Simulation summary

According to r2SCAN, the S-decorated Σ3(111)/[1-10] coherent twin GB in fcc-Ir (replacing Ir, 3.12 solute atoms per nm²) has a minimum S–Ir separation of 2.30 angstrom, a Bader charge of the S solute of -0.19 e and a Δδ_n (normal expansion, relative to clean GB) of 0.05 angstrom.